Computed values

gaseous LuBr⁻, doublet, anion of: lutetium monobromide by ωB97X-D3(BJ) (remark: more diffuse functions might bind the anion more) => Lu–Br interatomic distance 2.585 Å
gaseous LuBr3 by PBE0-D3(BJ) => Lu-Br internuclear separation (center-ligand) 2.537 Å, IAO charge on the central Lu 1.11 e, Bader charge of the central Lu atom 2.05 e